compound, case, functional, remark, WF [eV]
Nb3Pd intermetallic, "thin film exposing the (010) face, approx. thickness: 9 Å, orientation: {110} (parent cubic basis), substitution: Cr for outermost Nb", DFT (r2SCAN), "doubtful: the run may have ended in a false, metastable or unconverged electronic or spin state", 3.8